First-principles data

Q: What does r2SCAN+rVV10 give for a Ru atom (bonded to 8 C) of intact adsorbed RuCpEt(CO)2 on Mo(110) with half a monolayer of O adsorbed at three-fold hollows in a (2×1) pattern (areal coverage of 0.89 per square nanometer)?
A: The length of the shortest ruthenium–carbon bond is 1.89 Å, the Ru-C bond length (max) is 2.34 Å and the vertical distance above the highest heavy atom of the adsorbate-free surface is 1.8 Å.

Task: estimate the r2SCAN+rVV10 result for a Ru atom (in C10H8Ru; bonded to 10 C, and to 2 Ir of the surface) of reacted RuCp2 (split into C10H8Ru (on Ir) and 2 × H (on Ir)) on bare Ir(111) surface (areal coverage of 0.98 per square nanometer) (remark: other products may be lower).
Answer: length of the shortest ruthenium–carbon bond 2.18 Å, Ru-C bond length (max) 2.27 Å, shortest Ru(adsorbate)–Ir(surface) bond length 3.14 Å, d_max(Ru–Ir) to the surface 3.15 Å and vertical distance above the highest heavy atom of the adsorbate-free surface 2.9 Å

Task: estimate the r2SCAN+rVV10 result for a Ru atom (in C2HO3Ru; bonded to 2 C and O, and to 2 O of the surface) of the adsorbed product of the step O-Ru(C5H5)(CO)2* + H2O → O-Ru(OH)(CO)2* + CpH (earlier: RuCpEt(CO)2 binds at O-H and loses Et as C2H6) on SiO2(101) (α-cristobalite, single SiOH: 4.9 nm⁻²) (areal coverage of 0.61 per square nanometer) (remark: the product may have lower forms).
Answer: length of the shortest ruthenium–carbon bond 1.79 Å, Ru-C bond length (max) 1.83 Å, interatomic distance between bonded Ru and O atoms 2.04 Å, shortest Ru(adsorbate)–O(surface) bond length 2.03 Å, d_max(Ru–O) to the surface 2.25 Å and vertical distance above the highest heavy atom of the adsorbate-free surface 0.6 Å

Task: estimate the r2SCAN+rVV10 result for a Ru atom (in C8H10O2Ru; bonded to 6 C, and to 2 Al of the surface) of reacted tricarbonyl(2,3-dimethylbutadiene)ruthenium (split into C8H10O2Ru (on Al and Ru) and CO (on Ru)) on bare, unpassivated (110) RuAl (areal coverage of 1.00 per square nanometer) (remark: other products may be lower).
Answer: length of the shortest ruthenium–carbon bond 1.99 Å, Ru-C bond length (max) 2.32 Å, shortest Ru(adsorbate)–Al(surface) bond length 2.57 Å, d_max(Ru–Al) to the surface 2.58 Å and vertical distance above the highest heavy atom of the adsorbate-free surface 2.1 Å

Q: What does r2SCAN+rVV10 give for a Ru atom (in C5H5Ru; bonded to 5 C, and to O and Ru of the surface) of the adsorbed product of the step RuCp2 → Ru(C5H5)* + C5H5* on Ru(0001) with one hcp-bound O atom per four top-layer Ru atoms (2×2 periodicity) (areal coverage of 0.99 per square nanometer) (remark: the product may have lower forms)?
A: The length of the shortest ruthenium–carbon bond is 2.15 Å, the Ru-C bond length (max) is 2.22 Å, the ruthenium–oxygen bond distance to the surface is 1.98 Å, the bond distance r(Ru–Ru) to the surface is 2.64 Å and the vertical distance above the highest heavy atom of the adsorbate-free surface is 1.1 Å.